Computed values

Q: What does r2SCAN + SOC give for Se6TiV2 in No. 12?
A: The magnetic anisotropy energy density is 0.021 MJ/m³ and the magnetic anisotropy energy (MAE) is 0.013 meV per magnetic atom.

Task: estimate the r2SCAN + SOC result for In5Mn2Zr4 in No. 10.
Answer: magnetic anisotropy energy density 0.034 MJ/m³ and magnetic anisotropy energy (MAE) 0.025 meV per magnetic atom

Task: estimate the r2SCAN + SOC result for CaCuGdSSe2 in No. 63.
Answer: magnetic anisotropy energy density 0.018 MJ/m³ and magnetic anisotropy energy (MAE) 0.015 meV per magnetic atom

Q: What does r2SCAN + SOC give for CoCuSc3 in No. 69?
A: The magnetic anisotropy energy density is 0.0004 MJ/m³.

Q: What does r2SCAN + SOC give for Co5Ir in No. 65?
A: The magnetic anisotropy energy density is 4.59 MJ/m³, the magnetic anisotropy energy (MAE) is 0.40 meV per magnetic atom, the magnetic anisotropy field H_K is 6.6 T, the magnetic hardness parameter is 1.36 and the upper limit of the energy product is 616 kJ/m³.

Q: What does r2SCAN + SOC give for WCo5Pt6 in Cmmm?
A: The magnetic anisotropy energy density is 0.16 MJ/m³ and the magnetic anisotropy energy (MAE) is 0.033 meV per magnetic atom.

Q: What does r2SCAN + SOC give for TaFeNiPt in Pmmm?
A: The magnetic anisotropy energy density is 0.24 MJ/m³ and the magnetic anisotropy energy (MAE) is 0.082 meV per magnetic atom.

Q: What does r2SCAN + SOC give for Mn6CoIr in Amm2?
A: The magnetic anisotropy energy density is 1.51 MJ/m³, the magnetic anisotropy energy (MAE) is 0.15 meV per magnetic atom, the magnetic anisotropy field H_K is 4.1 T, the magnetic hardness parameter is 1.48 and the upper limit of the energy product is 172 kJ/m³.